Computed values

Compound; Case; Functional; Remark; ΔE_pass (molecular Cl2 reference, EF at Si midgap, negative if exothermic) [eV]; Passivation energy with HCl, releasing 1/2 H2 (negative if exothermic, Fermi level at Si midgap) [eV]
Si dangling bond (Si_3≡Si•) with added Cl near the Al2O3/Si(001) interface; 0.6 Å into the Si from interface 2, the lower (001) face of Si against Al2O3; r²SCAN; "one site in one model; the site was built around H, so may be tight; a lower structure may be missing; not checked against measurements"; -2.91; -1.94